First-principles data

DFT-HSE06 run on Ga7RhO12 (P-1) finished: calculated band-gap energy = 3.29 eV
DFT-r2SCAN run on Cs2Hg3C22 (Cmcm) finished: cell volume per atom = 14.2 Å³/atom
DFT-r2SCAN run on NiRh3O8 (P2) finished: magnetic moment = 0.25 μ_B/atom
DFT-r2SCAN run on La2AlRuO6 (P21/c), neutral O vacancy finished: total magnetic moment change ΔM upon vacancy formation = 0.00 μB